When glide on (111) with slip vector 1/2[1-10] in BN (boron nitride) (space group F-43m) (shuffle set, normal strain of +3% (positive = tensile), energies as enthalpies at that constant normal stress) is calculated with HSE06 on r²SCAN geometries (remark: not checked against measurements; the crystal is soft or unstable, so it depends on the cell's height), the unstable stacking-fault energy, also relaxed sideways is 6479 mJ/m².
We ran ωB97M-V//PBE0-D3(BJ) on gaseous In(C5Me5) and found that its ground-state 2S+1 is 1.
We ran HSE06-D3(BJ)//r²SCAN+rVV10 with a ωB97M-V cluster correction on the etch step (*N)2(*NH)HfF + H2O(g) → (*N)2HfF(OH)···*NH2 (H2O adding across the Hf-N back bond (to *NH); Hf in place of the reacting Si atom; the site also has a dative bond to *NH) on (0001)-oriented β-Si3N4 covered by NH2 and NH species at respective areal densities of 6.0 and 6.0 per nm² (simulation box with 1.50 nm² in-plane area) (remark: r2SCAN+rVV10 missed its lab check on barriers) and found that its activation energy from the adsorbed state is 0.59 eV, its saddle-point energy relative to the separated-reactant asymptote is -0.15 eV and its back-reaction barrier is 0.90 eV.
We ran HSE06+D3(BJ) on an O vacancy near the interface of amorphous HfO2 on monolayer WSe2 (2.0 Å into the amorphous HfO2 from interface 2, at a site bonded to 3 Hf) (remark: one site in one model) and found that its net spin magnetic moment in charge state +1 is 1 Bohr magnetons, its shortest Hf-Hf distance across the vacancy in charge state +1 is 3.47 Å and its maximum Hirshfeld spin moment on a single atom (Hf), charge state +1 is 0.33 Bohr magnetons.
When brookite TiO2 with 2 Zn for Ti and 2 O vacancies in 8 formula units (lowest-energy config. found, stress σ = 0) is calculated with DFT (LDA) (remark: the same calculation in r2SCAN+rVV10 missed its lab check; the rutile cell is probably only metastable; these methods wrongly put other TiO2 phases below rutile; the brookite cell's phonons weren't tested), the energy difference ΔE relative to the rutile structure is -88.1 meV per formula unit.
We ran RPBE//r²SCAN+rVV10 on the reaction SiMe2Cl2 → SiC2H6* + Cl* + Cl* (SiMe2Cl2 = dichlorodimethylsilane) on bare ruthenium(0001) (1.01 nm² of surface per supercell) (remark: r2SCAN+rVV10 missed its lab check on barriers) and found that its activation barrier from the adsorbed state is 0.67 eV and its ΔE‡ relative to the separated reactants is 1.20 eV.
We ran DFT-r2SCAN on titanium at the coincidence-lattice interface between Ru(0001) and the O-terminated (0001) face of α-quartz SiO2 (solute occupying the most compressed Ru site, one per 0.82 nm², surface cells matched 13:4, rotated by 13.9°, SiO2 strained -0.9% and -0.9%) (remark: not checked against measurements; an idealized interface, with no sites tried inside the SiO2; a lower, rearranged form isn't counted) and found that its E_seg relative to a substitutional site in bulk Ru (negative if bound) is -1.94 eV.
We ran r²SCAN on HSE06 geometries on Ge on Si's site next to N on O's site in α-quartz SiO2 (space group P3221) (charge 0, spin 1/2, about C1 symmetry, nucleus: Ge with 3 O at 1.73 Å and 1 N at 1.80 Å, part of the defect, 1.8 Å from the atom with the most spin) (remark: the isotropic part lacks core polarization) and found that its ⁷³Ge Fermi contact hyperfine interaction is 22.6 MHz and its anisotropic ⁷³Ge hyperfine coupling constant b (A∥ = a + 2b) is -0.66 MHz.
When the reaction In (adatom) + Si (top layer) → In (top layer) + Si (adatom) (incorporation of an adatom) on clean Si(001)-(2×1) under −1.5% biaxial strain (slab model with a 2.29 nm² lateral cell) is calculated with r²SCAN+rVV10 (remark: not checked against measurements), the reaction energy for incorporation (negative = exothermic) is 0.63 eV.
We ran r²SCAN+rVV10 on rev-vdW-DF2 geometries on an ordered monolayer of the phosphonic acid C12H27O3P (R-PO(OH)2 → RPO3H* + H*, R = dodecyl, H* on a surface anion) on bare α-Al2O3(0001) (2.56 molecules per nm², 1 per cell) (remark: not checked against measurements; protons moved, so the layer isn't quite the equation's product; includes a rearrangement of the surface) and found that its SAM formation energy per molecule vs the unfunctionalized surface and gas-phase precursor (negative if exothermic) is -5.40 eV.
When the reaction Mo((CH3)3CN)2(N(CH3)2)(NH)* → Mo((CH3)3CN)2(HN(CH3)2)N* on Mo/N-terminated β-Mo2N(001) is calculated with rev-vdW-DF2 (remark: a much lower path may exist), the N-H bond length in the transition state (breaking bond) is 1.18 Å, the TS N···H distance (bond formation) is 1.44 Å, the modulus of the imaginary harmonic frequency of the transition structure on a rigid slab is 1010 1/cm, the net atomic Bader charges summed over the adsorbate in the transition state is -1.34 e and the ΔZPE‡ (forward) is -0.10 eV.
When the gas-phase reaction Ga(NH2)(NMe2)2 → Ga(NH2)(NMe2) + NMe2 is calculated with a collision-limit estimate on PBE0-D3(BJ) (remark: not checked against measurements), the upper bound on log10(k∞/s⁻¹) at 200 °C is -12.4, the upper bound on log10(k∞/s⁻¹) at 300 °C is -6.7 and the upper bound on log10(k∞/s⁻¹) at 400 °C is -2.8.